α-cristobalite SiO2(101) with 4.9 single silanols per nm², band of the C-H stretch of CH bonded to two C and O (one mode per cell) at the reacting site after the step O-HfCl3* + iPrOH → O-HfCl2(OiPr)* + HCl (earlier: HfCl4 binds at O-H and loses Cl as HCl), 1.6 nm² cell; rev-vdW-DF2 (remark: such values missed their lab check in r2SCAN+rVV10; the product may have lower forms); harmonic vibrational wavenumber ν̃ 2912 1/cm